Formula & Case & Theory & Remark & Core-level Ru 3d5/2 binding energy (from the Fermi level, calibrated to one measured line) [eV] & Core-level Ru 3d5/2 binding-energy shift (relative to the substrate's own line) [eV] & Initial-state part of the Ru 3d5/2 shift (relative to the substrate's own line) [eV] & Final-state (screening) part of the Ru 3d5/2 shift (relative to the substrate's own line) [eV] \\
\hline
Ru(0001)-p(2×2)-O (θ = 1/4, hcp sites) & surface Ru atom (bonded to O and 9 Ru, and to O of the adsorbate; 1.1 Å below the adsorbate-free surface's top heavy atom) beside the adsorbed product of the step MeOH → OMe* + H* (MeOH dissociates at a bond to H), areal coverage of 0.99 per square nanometer & r2SCAN ΔSCF on r2SCAN+rVV10 geometries & the product may have lower forms & 280.27 & 0.27 & 0.33 & -0.06 \\